{"formula": "O4Sr2V", "sg": "P21/c, no. 14", "xc": "r²SCAN+U", "remark": "the magnetic order is undecided", "highest magnetic moment on any atom [Bohr magnetons]": 0.69, "magnetization [T]": 0.00, "ferromagnetic stabilization energy relative to the lowest competing magnetic order [meV per magnetic atom]": 0.0}
{"formula": "GaH2Rb", "sg": "I41/amd, no. 141", "xc": "r2SCAN", "formation energy per atom [eV atom⁻¹]": -0.26}
{"formula": "alpha-Sr2CrO4", "sg": "I4/mmm", "xc": "PBEsol", "frontier d-band width W [eV]": 2.20, "largest transfer integral within the frontier d-band manifold [eV]": 0.243, "spread in frontier d-orbital energies ε_d [eV]": 0.16}
{"formula": "LiScFe2P2", "sg": "Pmn21", "xc": "r2SCAN", "crystallographic density D_x [g/cc]": 4.47, "E_hull (compound itself excluded from the hull) [meV per atom]": 64, "atomization energy per atom [eV atom⁻¹]": 4.42, "total DOS at the Fermi energy [per eV per atom]": 0.33}
{"formula": "BrCl2P", "sg": "Pnma, no. 62", "xc": "r²SCAN+D4", "average volume per atom [Å³ per atom]": 29.7}
{"formula": "IrSSi", "sg": "P21/c, no. 14", "xc": "HSE06", "calculated band-gap energy [eV]": 0.52}
{"formula": "Cs2F6PbZn", "sg": "P-3m1, no. 164", "xc": "PBE0", "net magnetization [Bohr magnetons per atom]": 0.00}
{"formula": "B2BaO6Zr", "sg": "P63/m, no. 176", "xc": "r²SCAN+rVV10", "crystallographic density D_x [g/cc]": 4.41, "E_hull (compound itself excluded from the hull) [meV per atom]": -7, "atomization energy per atom [eV atom⁻¹]": 7.00}
{"formula": "AsS3Sb", "sg": "P21/c, no. 14", "xc": "r²SCAN+rVV10", "net magnetization [Bohr magnetons per atom]": 0.00}
{"formula": "AgBaFSe", "sg": "P4/nmm, no. 129", "xc": "HSE06", "calculated band-gap energy [eV]": 2.33}
{"formula": "Cl5MnRb2", "sg": "Cmc21, no. 36", "xc": "r²SCAN+U+rVV10", "net magnetization [Bohr magnetons per atom]": 0.50}
{"formula": "Cd4ClI5", "sg": "P3m1, no. 156", "xc": "r²SCAN+rVV10", "average volume per atom [Å³ per atom]": 34.4}
{"formula": "Cl6Li3Y", "sg": "R3, no. 146", "xc": "HSE06", "calculated E_g^dir [eV]": 6.61}
{"formula": "CrFeH2O4", "sg": "Cc, no. 9", "xc": "r²SCAN+U", "highest magnetic moment on any atom [Bohr magnetons]": 3.92, "magnetization [T]": 0.00, "ferromagnetic stabilization energy relative to the lowest competing magnetic order [meV per magnetic atom]": -90}
{"formula": "Mo2C", "sg": "Pbcn", "xc": "r2SCAN", "average volume per atom [Å³ per atom]": 12.4}
{"formula": "B4Os4Y", "sg": "P42/n, no. 86", "xc": "PBE", "formation energy per atom [eV atom⁻¹]": -0.38}
{"formula": "Cr2O6W", "sg": "P312, no. 149", "xc": "r²SCAN+U", "calculated band-gap energy [eV]": 1.71}
{"formula": "Br4GeMg2Te", "sg": "P-3m1, no. 164", "xc": "r²SCAN+rVV10", "net magnetization [Bohr magnetons per atom]": 0.00}
{"formula": "AgBaSn", "sg": "P63/mmc, no. 194", "xc": "r2SCAN", "average volume per atom [Å³ per atom]": 32.9}
{"formula": "I10La6Ni", "sg": "P-1, no. 2", "xc": "HSE06", "calculated E_g^dir [eV]": 0.40}
{"formula": "As2Eu3Li3Sb", "sg": "P-62m, no. 189", "xc": "PBE", "average volume per atom [Å³ per atom]": 23.5}
{"formula": "B2BeC2", "sg": "Pmmn, no. 59", "xc": "r²SCAN+rVV10", "net magnetization [Bohr magnetons per atom]": 0.00}
{"formula": "In2S6Zn3", "sg": "P3m1, no. 156", "experiment": "In2S6Zn3 (hexagonal): density 4.23 g/cm³", "xc": "PBE", "crystallographic density D_x [g/cc]": 4.23, "E_hull (compound itself excluded from the hull) [meV per atom]": 67, "atomization energy per atom [eV atom⁻¹]": 3.03}
{"formula": "ArThSn2O4", "sg": "P4/mmm", "xc": "r²SCAN+rVV10", "net magnetization [Bohr magnetons per atom]": 0.00}